First-principles data

Calculations on a surface O atom (bonded to 2 Hf, and to C of the adsorbate; 1.8 Å below the adsorbate-free surface's top heavy atom) beside reacted CH2 (turned into CH3 (with H from the slab, on O)) on OH-terminated amorphous HfO2 (6.7 OH nm⁻²) (coverage 0.84 per nm²) with HSE06 ΔSCF on r2SCAN+rVV10 geometries (remark: its lab check passed, but had no case like this; one small patch, and a learned potential made the glass; other products may be lower) yield an E_B(O 1s) (adsorbate-free surface E_vac = 0, calibrated to one experimental line) of 535.91 eV and an O 1s binding energy shift relative to the substrate peak of 1.56 eV. With PBEsol ΔSCF on r2SCAN+rVV10 geometries, we obtain for an O atom (in Cl2HHfO2; bonded to O and Hf; accepting an H bond from O) of the adsorbed product of the step O-HfCl3* + H2O2 → O-HfCl2(OOH)* + HCl (earlier: HfCl4 binds at O-H and loses Cl as HCl) on α-cristobalite SiO2(101) with 4.9 single silanols per nm² (coverage 0.61 per nm²) (remark: its lab check passed, but had no case like this; the product may have lower forms; less sure, as electrons probably drifted into a level that the hole pulls down) an E_B(O 1s) (adsorbate-free surface E_vac = 0, calibrated to one experimental line) of 539.25 eV and an O 1s binding energy shift relative to the substrate peak of 1.31 eV. Calculations on a surface O atom (bonded to O and 2 Al; 2.3 Å below the adsorbate-free surface's top heavy atom) beside reacted F2 (split into 2 × F (on Al)) on OH-terminated amorphous Al2O3 (7.2 OH nm⁻²) (coverage 0.90 per nm²) with r2SCAN ΔSCF on r2SCAN+rVV10 geometries (remark: its lab check passed, but had no case like this; one small patch, and a learned potential made the glass; the surface is metastable, as it has a lower form; other products may be lower; less sure, as electrons probably drifted into a level that the hole pulls down) yield an E_B(O 1s) (adsorbate-free surface E_vac = 0, calibrated to one experimental line) of 538.77 eV, an O 1s binding energy shift relative to the substrate peak of 2.74 eV and a final-state relaxation term in BE(O 1s) − BE(substrate O 1s) of 0.19 eV.